First-principles data

Crystal & Symmetry & Case & measured & Functional & Remark & Ionisation energy [eV] \\
\hline
SiGe & Pmma & (100) surface plane, slab thickness 9.9 Å, H-passivated & - & DFT-PBE & - & 4.56 \\
β-Ga2O3 & - & (001) surface plane, 22.6-Å-thick slab & - & DFT-PBEsol & - & 6.82 \\
ZrGeO4 & Cmmm & (010) surface plane, 10.0-Å-thick slab & - & DFT-r2SCAN & - & 7.17 \\
Al2PAs & Pmn2_1 & (110) surface plane, 6.8-Å-thick slab & - & DFT-r2SCAN & - & 5.82 \\
SnGe4Si & P3m1 & (11-20) surface plane, slab thickness 8.3 Å, H-passivated & - & DFT (LDA) & - & 4.52 \\
rhombohedral GeTe & - & (11-20) surface plane, 12.5-Å-thick slab & - & DFT (LDA) & - & 4.78 \\
SnGeO4 & P-42_1m & (100) surface plane, 4.6-Å-thick slab & - & PBE0@PBE & - & 10.20 \\
WMoTe4 & Pmma & atomically thin sheet, 1L & - & rVV10 & - & 4.92 \\
KYS2 & R-3m & (11-20) surface plane, 8.1-Å-thick slab & - & DFT-PBE & - & 4.71 \\
Sb4Se3Te3 & Pm & atomically thin sheet, 1L & - & r²SCAN+D4 & doubtful & 4.98 \\
galena (PbS) & Fm-3m & (001) surface, 14.7 Å film & PbS (Fm-3m): ionisation energy 5 eV (photoemission threshold) & revPBE & - & 4.10 \\
GaAlAs2 & P3m1 & (11-20) surface plane, 10.0-Å-thick slab & - & DFT-PBEsol & - & 5.31 \\
pyrite-type SiP2 & Pa-3 & (001) surface, 11.4 Å film & - & MS2 & - & 4.98 \\
TaVO5 & Pmn2_1 & (100) surface plane, 3.8-Å-thick slab & - & HSEsol & - & 8.10 \\
YScInN3 & Imm2 & (100) surface plane, 10.0-Å-thick slab & - & DFT-r2SCAN & - & 3.82 \\
GeSiO4 & P-421m & (100) surface, 6.5 Å film & - & DFT-PBE & - & 8.46 \\
rock-salt BaTe & Fm-3m & (110) surface, 7.5 Å film & BaTe (cubic, Fm-3m): ionisation energy 4.8 eV (298 K, photoelectric threshold) & PBE+D3 & - & 3.01 \\
ScGaN2 & Pmc2_1 & (010) surface plane, 11.8-Å-thick slab & - & DFT-PBE & - & 3.80 \\
SrSnS2 & P2_1/c & (010) surface plane, 11.7-Å-thick slab & - & DFT-r2SCAN & - & 4.07 \\
HgZnTe2 & R3m & (11-20) surface plane, 9.1-Å-thick slab & - & DFT-PBE & - & 5.13 \\
HfO2 & P42/nmc & (100) surface, 3.6 Å film & - & DFT (LDA) & - & 6.43 \\
3C-SiC & - & (110) surface plane, slab thickness 4.6 Å, H-passivated & - & optB88-vdW & - & 5.49 \\
CdTe & - & (110) surface plane, 4.6-Å-thick slab & ionisation energy 5.78 eV ((110) face, photothreshold) & DFT-r2SCAN & - & 5.56 \\
SnGeSeTe & R3m & (11-20) surface plane, 6.4-Å-thick slab & - & DFT-PBE & - & 4.74 \\
Bi2O2Se & I4/mmm & (101) surface, 11.2 Å film & Bi2O2Se (I4/mmm): ionisation energy 5.1 eV (n-type, valence band level) & HSE06@PBE & - & 5.15 \\
Sn2SeS3 & - & atomically thin sheet & - & RPBE+D3 & - & 6.46 \\
Pb5Se3Te2 & C2/m & (100) surface, 12.9 Å film & - & DFT-PBE & - & 4.68 \\
hexagonal Na3P & P63/mmc & (0001) surface, 17.7 Å film & - & HSE03 & - & 2.92 \\
ZrO2 & C2/m & (100) surface plane, 19.0-Å-thick slab & - & DFT (LDA) & - & 7.19 \\
Sb4S3Se3 & P2/m & atomically thin sheet, 3L & - & HSE06@PBE & - & 5.32 \\
InScSe3 & P6_3/mmc & (11-20) surface plane, 8.6-Å-thick slab & - & rev-vdW-DF2 & - & 5.40 \\
SnGeTe2 & Cm & (010) surface plane, 10.7-Å-thick slab & - & revPBE & - & 4.61 \\